Computed values

A surface Al atom (bonded to 4 O, and to F of the adsorbate; 1.5 Å below the adsorbate-free surface's top heavy atom) beside reacted SF4 (split into F2OS (with O from the slab, with no bond to the surface), HF (with H from the slab, with no bond to the surface) and F (on Al)) on a-Al2O3 with OH coverage of 7.2 nm⁻² (adsorbate coverage of 0.90 per nm²) was studied in r2SCAN+rVV10 (remark: one small patch, and a learned potential made the glass; the surface is metastable, as it has a lower form; other products may be lower), where its shortest Al–O bond length equals 1.76 angstrom, its d_max(Al–O) equals 2.17 angstrom and its Al–F bond length to the adsorbate equals 1.68 angstrom.